Simulation summary

crystal & system & method & remark & result \\
\hline
Ge(100)-(2×1), with one F on each dimer atom & etch step Br2(g) → Br (on a further Ge and a further Ge) + Br (on the site's own Ge), with the surface's Ge-Ge parted, and Ge-F formed (the first reaction of Br2 near the Ge-Ge back bond of (*Ge)2GeF2; once the site has reacted with 1 F2), 1.28 nm² cell & HSE06-D3(BJ)//r2SCAN+rVV10 & not checked against measurements & ΔE_ads prior to reaction (< 0 when bound) -0.29 eV; relative energy of the product (separated reactants = 0) -1.35 eV \\
amorphous SiO2 with a surface OH density of 4.1 nm⁻² & etch step (*O)3SiF + PF5(g) → (*O)2SiF2 + *OPF4 (PF5 breaking the Si-O back bond), fourfold-coordinated Si, initially 1.58 Å from F and 1.60/1.61/1.63 Å from its O neighbors, 1.60 Å bond dissociates, 1.45 nm² simulation cell & RPBE//r2SCAN+rVV10 & not checked against measurements; one patch of a glass that a learned potential made; one site of one small amorphous model; the reference surface relaxed to a lower form; the surface is metastable, as it has a lower form & ΔE_ads prior to reaction (< 0 when bound) 0.24 eV; relative energy of the product (separated reactants = 0) 1.09 eV; ΔEr for the best of the sites examined (separated reactants to product) -0.63 eV \\
amorphous ZrF4 & ligand transfer F* + SiHCl(CH3)2 → Cl* + SiHF(CH3)2, which hands Cl to a top Zr atom (originally bonded to 6 F), 1.39 nm² surface cell & RPBE//r2SCAN+rVV10 & not checked against measurements; one site of one small amorphous model & ΔE_ads before reaction (negative if bound) 0.43 eV; net reaction energy including product desorption, relative to the separated reactants 0.01 eV; ΔE from separated reactants to adsorbed products, prior to desorption 0.27 eV; energy of the desorbed gaseous product relative to its adsorbed state -0.26 eV \\
iodine-passivated Si(100)-2×1 surface with one iodine atom on each dimer atom & etch step (*Si)2(*SiI)SiI + HF(g) → (*Si)2(*SiI)SiF + HI(g) (HF replacing I), 1.18 nm² surface cell & rev-vdW-DF2//r2SCAN+rVV10 & not checked against measurements; includes the strain of a crowded layer & ΔE_ads prior to reaction (< 0 when bound) -0.20 eV; energy of the separated products relative to the separated reactants -0.21 eV; reaction energy before product desorption (relative to isolated reactants) -0.52 eV; energy required to desorb the volatile reaction product 0.30 eV \\
β-Si3N4(0001) with a mixed termination of 6.0 NH2 nm⁻² and 6.0 NH nm⁻² & etch step (*N)2(*NH)SiF + HF(g) → (*N)2SiF2···*NH2 (HF adding across the Si-N back bond (to *NH); biaxially strained by +2%), 1.56 nm² surface cell & r2SCAN+rVV10 & not checked against measurements & ΔE_ads prior to reaction (< 0 when bound) -0.82 eV \\
hydroxylated m-HfO2(-111) (2.3 terminal OH, 2.3 bridging OH and 2.3 H2O nm⁻²) & reaction O-H* + Si2Cl6 → O-Si(SiCl3)Cl2* + HCl (first ligand exchange; SiCl3 = trichlorosilyl), 1.31 nm² supercell & rev-vdW-DF2//r2SCAN+rVV10 & not checked against measurements; includes a rearrangement of the surface; other bonds change too & ΔE_ads of the pre-reaction complex (negative when bound) -0.73 eV \\
fluorinated (111) surface of cubic bixbyite In2O3, 3.4 F atoms/nm² & ligand transfer F* + Hacac → acac* + HF, which hands acac to a top In atom (originally bonded to 3 O and 3 F), 1.78 nm² surface cell & ωB97M-V//r2SCAN+rVV10 & not checked against measurements; the reagent may bind far more strongly at the surface's O & ΔE_ads before reaction (negative if bound) -0.99 eV \\
GaN (10-10) surface, otherwise clean & reaction H2(g) + C2H5* → H* + C2H6(g) (exchange with a surface group; the molecule's H atom bonds to the surface group's C atom, and the rest of the molecule stays on the surface) at a surface Ga atom, neighbouring N atom carrying H, lateral cell area 1.32 nm² & rev-vdW-DF2//r2SCAN+rVV10 & not checked against measurements & adsorption energy of the reactant before it reacts (negative values mean binding) -0.11 eV; overall reaction energy, from separated reactants to separated products 0.43 eV; energy of the adsorbed products relative to the separated reactants, before desorption 0.07 eV; energy needed to release the adsorbed product into the gas phase 0.37 eV \\
(100) surface of LiF & ligand transfer F* + Ga(NMe2)3 → NMe2* + GaF(NMe2)2, which hands NMe2 to a top Li atom (originally bonded to 5 F), 1.18 nm² surface cell & RPBE//r2SCAN+rVV10 & not checked against measurements & ΔE_ads before reaction (negative if bound) 0.61 eV; ΔEr between separated reactants and separated products, surface in its lowest-lying structure found 2.25 eV \\
(110) surface of ZnF2 & ligand transfer F* + Hacac → acac* + HF, which hands acac to a top Zn atom (originally bonded to 5 F), 1.65 nm² surface cell & r2SCAN+rVV10 & not checked against measurements & ΔE_ads before reaction (negative if bound) -1.86 eV; ΔE from separated reactants to adsorbed products, prior to desorption -0.90 eV; ΔEr between separated reactants and separated products, surface in its lowest-lying structure found -0.44 eV \\
α-AlF3(01-12) at the pentacoordinated surface site & ligand transfer F* + B(CH3)3 → CH3* + BF(CH3)2, which hands CH3 to a top Al atom (originally bonded to 5 F), 1.92 nm² surface cell & RPBE//r2SCAN+rVV10 & not checked against measurements & ΔE_ads before reaction (negative if bound) 0.25 eV; net reaction energy including product desorption, relative to the separated reactants 1.26 eV; ΔE from separated reactants to adsorbed products, prior to desorption 0.89 eV; energy of the desorbed gaseous product relative to its adsorbed state 0.38 eV \\
amorphous Si2N2O with NH2, OH and NH surface densities of 1.7, 3.4 and 3.4 nm⁻², respectively & etch step (*O)Si(OH)3 + H2O(g) → *OH + Si(OH)4(g) (H2O breaking the last Si-O back bond; once the site has reacted with 2 H2O), initial d(Si-O) = 1.62, 1.63, 1.63, 1.68 Å at the reacting Si, 1.68 Å bond broken, cell area 1.18 nm² & rev-vdW-DF2//r2SCAN+rVV10 & not checked against measurements; one patch of a glass that a learned potential made; one site of one small amorphous model; the surface is metastable, as it has a lower form & ΔE_ads prior to reaction (< 0 when bound) -0.61 eV \\
hydroxylated α-phase Al2O3(0001) at 15.3 bridging OH per nm² & reaction O-H* + Al(acac)3 → O-Al(acac)2* + Hacac (first ligand exchange), 1.37 nm² supercell & r2SCAN+rVV10 & not checked against measurements; a bond of the adsorbed molecule has already changed; includes a rearrangement of the surface & ΔE_ads of the pre-reaction complex (negative when bound) -1.48 eV \\
otherwise H-covered 4H-SiC(000-1) with bilayer steps & reaction Si2H6(g) → SiH3* + SiH3* (dissociative adsorption; SiH3 goes to the C atom and SiH3 to the Si atom) at an atom of a step's edge and the lower terrace's nearest (bare Si and bare C), 2.62 nm² cell & rev-vdW-DF2//r2SCAN+rVV10 & not checked against measurements & adsorption energy of the reactant before it reacts (negative values mean binding) -0.32 eV; product energy referenced to the separated reactants -2.37 eV \\
clean InAs(110) & reaction Te(C2H5)2(g) → TeC2H5* + C2H5* (dissociative adsorption; TeC2H5 goes to the In atom and C2H5 to the As atom) at two bonded surface atoms (bare In and bare As), 1.57 nm² cell & ωB97M-V//r2SCAN+rVV10 & not checked against measurements & adsorption energy of the reactant before it reacts (negative values mean binding) -1.38 eV; product energy referenced to the separated reactants -1.62 eV \\
bare rutile GeO2(110) & etch step NF3(g) → F (on 1 Ge) + NF2 (on 1 O) (NF3 breaking its N-F bond), 1.07 nm² cell & HSE06-D3(BJ)//r2SCAN+rVV10 & not checked against measurements; sensitive to the slab's thickness & ΔE_ads prior to reaction (< 0 when bound) -0.20 eV; relative energy of the product (separated reactants = 0) -1.66 eV \\